{"formula": "Ga₃AlAsSb₃", "sg": "Pmm2", "xc": "GGA-PBEsol", "Hill shear modulus [GPa]": 32.99, "Young's modulus (Voigt–Reuss–Hill average) [GPa]": 82.70, "Poisson's ratio νH in the Hill approximation": 0.253, "Vickers hardness HV from an empirical formula [GPa]": 4.982, "longitudinal acoustic velocity (polycrystalline average) [km s⁻¹]": 4.387}